Simulation summary

a-HfO2-coated a-SiO2, Hf atom (bonded to 5 O at 1.95 to 2.42 Å and 1 F at 2.17 Å; bonded to the added F; 0.7 Å into the amorphous HfO2 from the interface) at an O vacancy with added F (charge +1; 1.2 Å into the amorphous HfO2 from the interface) in a stack by r²SCAN ΔSCF on HSE06 geometries (remark: atoms' shifts narrowly missed their lab check; one small model of the interface; includes a wider rearrangement of the stack; the frozen core made Hf's shifts 21% too large in test molecules) => Hf 4f XPS peak shift toward higher binding energy from the average position inside the amorphous HfO2 before the defect is introduced 0.53 eV